Simulation summary

[MACE-MPA-0 (machine-learned potential)] K₄InBr₅ (I4/m): bulk modulus = 15 GPa
[r2SCAN] CsKSe (P4/nmm): bulk modulus = 16 GPa